We ran HISS on an O vacancy near the interface of amorphous Al2O3 on β-Ga2O3(-201) (1.1 Å into the β-Ga2O3 from interface 1, at a site bonded to 3 Ga) (remark: one site in one model; not converged with the cell's size; the same calculation in HSE06 missed its lab check) and found that its transition level above valence band of β-Ga2O3 (+2/0) is 3.12 eV. We ran HISS on an oxygen vacancy close to the interface between amorphous SiO$_{2}$ and (010) β-Ga$_{2}$O$_{3}$ (2.4 Å into β-Ga$_{2}$O$_{3}$ from interface 1, site bonded to 4 Ga) (remark: one site in one model; a metastable level in HSE06; the same calculation in HSE06 missed its lab check) and found that its transition level above valence band of β-Ga2O3 (+2/+1) is 4.43 eV and its transition level above valence band of β-Ga2O3 (+1/0) is 3.65 eV.